a learned potential run on SnZn₂Zr (P4/mmm, No. 123), pair: Sn Zn finished: minimum ΔE_swap for one atom pair (MLIP energies and geometries, no DFT relaxation) = 0.25 eV, E(lowest other ordering) − E(crystal) from an ML potential (ML-relaxed cells without DFT relaxation, smallest cells only unless clearly negative in another) = -10 meV/atom